Within DFT-r2SCAN, V3MnAl2 (P4mm) is found to have a mean Bader charge (V) of 0.17 e, a mean Bader charge (Mn) of -0.62 e and a mean Bader charge (Al) of 0.06 e.
Y9Mg5Pt4 (P4/mmm) was studied in DFT-r2SCAN, where its states at the Fermi level equals 0.75 per eV per atom.
La2NiGa (P2_1/m) was studied in DFT-r2SCAN, where its calculated band gap equals 0.0 eV.
Ca2CoPtO6 (P-1) was studied in r2SCAN+U, where its states at Fermi level with spin-orbit coupling equals 0.50 per eV per atom.
Within DFT-r2SCAN, Mn2Pd8Te (C2/m) is found to have a largest spin moment within a sphere of 4.13 μB.
BaIn2PaCl8 (Pmmm) was studied in r2SCAN+rVV10, where its distance to the next valence band of its spin equals 0.63 eV.
Within DFT-r2SCAN, RhPd8 (I4/mmm) is found to have a formation energy of 0.0 eV per atom.
Within DFT-r2SCAN, TiP (P6_3/mmc) is found to have a formation energy of -1.3 eV per atom. Measurements on TiP (hexagonal, P63/mmc) find a formation enthalpy of -283 kJ/mol (298 K).
Within DFT-r2SCAN, Ba2Pd4SnAs3 (P-4m2) is found to have a reflectance (450 nm) of 23 %, a reflectance (550 nm) of 51 %, a reflectance (633 nm) of 59 % and a reflectance (650 nm) of 59 %.
SrLa2Mn3O9 (P-3c1) was studied in DFT-HSE06, where its calculated band gap equals 0.0 eV.
Rb2HgPuCl6 (P-1) was studied in r2SCAN+rVV10 shifted to the HSE06 gap, where its calculated onset above band gap equals 0.08 eV, its onset of direct absorption at 10 per μm equals 1.42 eV, its direct absorption at 589 nm equals 0.32 per μm and its efficiency of an ideal solar cell 0.5 μm thick by direct absorption equals 25.2 %.
Ba6SnO2 (C2/m) was studied in r2SCAN+rVV10 (remark: elastically unstable), where its elastic constant (C11) equals 32.0 GPa, its elastic constant (C12) equals 9.1 GPa, its elastic constant (C13) equals 6.6 GPa, its elastic constant (C22) equals 33.9 GPa, its elastic constant (C23) equals 2.5 GPa and its elastic constant (C33) equals 13.2 GPa.
Within DFT-HSE06, Cs2HgI (Cmcm) is found to have a calculated band gap of 0.0 eV.
Co2Zn (I4/mmm) was studied in DFT-r2SCAN, where its net magnetic moment equals 1.1 μB per atom.
Zr2Si (Pnma) was studied in DFT-r2SCAN, where its plasma frequency equals 2.44 eV, its rms Fermi velocity equals 2.52 ×10⁵ m/s, its resistivity times mean free path equals 22.2 ×10⁻¹⁶ Ω m², its lowest plasma frequency equals 2.29 eV, its highest plasma frequency equals 2.69 eV and its resistivity times mean free path along best axis equals 17.9 ×10⁻¹⁶ Ω m².
Within r2SCAN+U, Ni3Co3Te2O16 (Cm) is found to have a mean Bader basin volume (Ni) of 7.1 Å³, a mean Bader basin volume (Co) of 7.1 Å³, a mean Bader basin volume (Te) of 8.9 Å³ and a mean Bader basin volume (O) of 11.6 Å³.